{"formula": "fluorinated MgO(111), with 13.1 bridging F per nm²", "case": "recoil ejection of MgF3 from the surface, MgF3 kicked as a unit along the outward surface normal, shared ligands included, bound by 3 Mg-O and 6 F-Mg bonds, Mg 0.96 Å below the topmost atom, 0.91 nm² supercell, T = 0 K", "xc": "r2SCAN molecular dynamics", "remark": "not checked against measurements", "outward E_kin of MgF3 after escape (estimate for 21.35 eV recoil) [eV]": 3.50}
{"formula": "θ-Al2O3", "sg": "C2/m", "case": "Hf on the Al site paired with Hf on the Al site, lowest-energy structure taken separately for each charge", "xc": "DD-r2SCAN", "remark": "the pair may not be bound; its two charges lie on unlike sites or axes; not checked against measurements", "transition level ε(1+/2+) measured from the VBM [eV]": 5.93, "linear pressure coefficient of ε(+2/+1) − E_VBM [meV/GPa]": 3, "pressure derivative of the (+2/+1) level depth below the conduction-band minimum [meV/GPa]": 42}
{"formula": "monoclinic HfO2", "case": "Li on the Hf site, q = -1, point group C1", "xc": "PBEsol at r2SCAN's lattice", "interatomic distance d_Li–O from the defect Li, averaged over 2 adjacent O atoms [Å]": 1.980, "length of the defect's O-O bond [Å]": 1.473}
{"formula": "(101) face of α-cristobalite (SiO2) bearing 4.9 single silanols (≡Si–OH) per square nanometre", "case": "reaction O-H* + In(NMe2)3 → O-In(NMe2)2* + HNMe2 (first ligand exchange), simulation box cross-sectional area: 1.63 nm2", "xc": "HSE06-D3(BJ)//r2SCAN+rVV10", "calculated pre-reaction bandgap of the thin slab with surface states included [eV]": 7.75, "highest occupied level of the slab relative to the vacuum level before the reaction [eV]": -9.19, "vacuum-aligned lowest empty level of the slab before the surface reaction [eV]": -1.44}
{"formula": "amorphous GaZnO_x (Ga/Zn = 1/2)", "case": "O atom (bonded to 3 Zn; 1.72 Å from the defect) at interstitial H (charge +1; as a hydroxyl; nearest metals Ga at 2.4 Å, Zn at 2.4 Å, Zn at 2.5 Å, Zn at 2.9 Å and Zn at 3.0 Å)", "xc": "LAK on r2SCAN geometries", "remark": "such values missed their lab check; a learned potential made the glass; includes a lasting rearrangement of the glass", "C_Q(¹⁷O) [MHz]": 2.63}
{"formula": "interstitial hydrogen near the interface between amorphous HfO2 and monolayer WSe2", "case": "interface 2, 0.4 Å deep in monolayer WSe2, binds 1 O when in charge state +1 and 1 Hf when in charge state -1", "xc": "r2SCAN+rVV10", "remark": "one site in one model; a metastable level in HSE06; the same calculation in HSE06 missed its lab check", "Et − EV (0/-1, ML WSe2) [eV]": 0.50}
{"formula": "t-phase ZrO2 (P42/nmc) doped with 3.12% Sc (cation-site basis) and 1.56% Cl (anion-site basis)", "case": "stress-free, Zr31ScO63Cl SQS supercell, one configuration", "xc": "PBEsol", "remark": "the same calculation in r2SCAN+rVV10 missed its lab check", "ΔE relative to the polar Pca2_1 phase [meV per formula unit]": 37.6}
{"formula": "polar orthorhombic HfO2 (space group 29) with cation-site Gd at 12.5% and compensating O vacancies on 3.12% of the O sublattice", "case": "epitaxially strained to the (111) plane of the polar phase at -2% biaxial strain, in its own lowest-energy orientation, single Hf28Gd4O62 SQS", "xc": "LDA", "remark": "not checked against measurements", "pseudocubic lattice parameter, shortest axis [Å]": 5.010, "intermediate pseudocubic lattice constant [Å]": 5.046, "length of the longest pseudocubic cell edge [Å]": 5.155}
{"formula": "non-crystalline Si2N2O with surface densities of 1.7 NH2, 3.4 OH and 3.4 NH per nm², after adsorbing 0.8 HF per nm²", "case": "periodic surface cell, 1.18 nm² in area", "xc": "r2SCAN+rVV10", "remark": "a rebuilt layer, which a real surface needn't reach; from a provisional projection; one patch of a glass that a learned potential made; the starting surface has a lower form", "mean ICOHP for H-N pairs where the added H binds to 1 N [eV]": -9.02, "average covalent bond order ICOBI between H and N for newly added H bonded to 1 N": 0.83}
{"formula": "arsenic vacancy (V_As) close to the interface of gallium-terminated GaAs(001) with Al2O3", "case": "interface 1, upper (001) surface of GaAs, cation-terminated, adjoining Al2O3: site 4.7 Å within GaAs, bonded to 4 Ga", "xc": "r²SCAN", "remark": "one site in one model; shallow levels aren't counted; the defect moves or rebonds away from this site", "stable defect charge at EF − EV = 0, with EV that of GaAs [e]": 1, "thermodynamically stable charge state at EF = E_CBM in GaAs [e]": -3}
{"formula": "Ge(100)-(2×1) surface made up of H–Ge–Ge–SH dimers with all SH groups on one side of the row", "case": "band of the S-H stretch of weakly hydrogen-bonded SH bonded to Ge (one mode per cell) at the reacting site after the step S-H* + SiMe3(NMe2) → S-SiMe3* + HNMe2, computational cell 1.3 nm² in area", "xc": "PBEsol", "remark": "the product may have lower forms", "harmonic frequency ω [cm-1]": 2324}
{"formula": "α-In2Se3-type single layer of AlGaSe2Te whose five atomic planes run Se, Al, Te, Ga, Se from the bottom up", "case": "the polar form is the one with its fourfold metal below, in a form with sixfold metals and the middle anion off-centre, on the polar form's lattice", "xc": "PBEsol", "remark": "not checked against measurements; rough, as the gap is nearly or fully closed; the gap closes away from the polar form, so it's sensitive to the k-mesh; the polar form is unstable", "ΔE relative to the polar phase [meV per 5-atom cell]": -238.44}
{"formula": "bare Pd(111)", "case": "As atom (bonded to 3 Pd of the surface) of reacted AsH3 (split into As (on Pd) and 3 × H (on Pd)), coverage 0.95 per nm²", "xc": "r2SCAN on r2SCAN+rVV10 geometries", "remark": "other products may be lower", "atoms-in-molecules (AIM) charge on As in the ground state [e]": 0.38, "Bader atomic charge q(As) in the core-hole final state, hole charge counted [e]": 0.02, "increase in the adsorbate's Bader electron population with the core hole (an overestimate of the charge transfer)": 1.37}
{"formula": "single Si atom on a freestanding h-BN monolayer with one B vacancy", "xc": "rev-vdW-DF2 on r2SCAN+rVV10 geometries", "remark": "r2SCAN+rVV10 missed the one such barrier measured; partly strain, at r2SCAN+rVV10's lattice constant", "saddle-point energy for passage through the sheet relative to the isolated atom [eV]": -9.53, "energy relative to an adatom on the pristine sheet, at the transition state for passing through [eV]": -8.75}
{"formula": "SiCl3N(C(CH3)(NCH3))(CH3)* on CoSi2(110) (Co/Si termination)", "xc": "r2SCAN+rVV10//rev-vdW-DF2", "remark": "the same calculation in rev-vdW-DF2 missed its lab check; a lower, chelated state may have been missed", "adsorption energy, with more negative values meaning stronger binding [eV]": -0.90, "formation energy w.r.t. CH4(g), NH3(g), SiH4(g), HCl(g) and H2(g) [eV]": 1.03}
{"formula": "the reaction Rh(acac)* → Rh(CH3C(O)CHC(CH2)O)* + H* on Rh(100)", "case": "acac: acetylacetonate", "xc": "RPBE//rev-vdW-DF2", "remark": "this method puts whole depositions too far uphill", "reaction energy relative to isolated adsorbed species, without coadsorbate interactions [eV]": -0.24}